Calculated properties

aqueous [Cr(C2H8N2)(H2O)4]³⁺, octahedral, quartet, ligand bound by 2 amine N; ligand, in any protonation state: ethylenediamine / B3LYP-D4/C-PCM with 12 explicit outer waters / ⟨r(Cr–N_amine)⟩: 2.067 Å / average chromium–water bond length: 2.014 Å / number of H-bonds donated to outer-shell waters: 10 / number of H-bonds accepted from outer-shell waters: 2